Calculated properties

crystal; symmetry; functional; remark; energy of mixing from MgCdTe2 and MgZnTe2 in the R3m structure [meV/atom]
Mg2ZnCdTe4; Pm; revPBE; -; 2.190
rhombohedral ordered Mg0.5Zn0.125Cd0.375Te; R3m, rhombohedral; DFT-r2SCAN; doubtful: it includes the strain energy of another functional's geometry; 1.478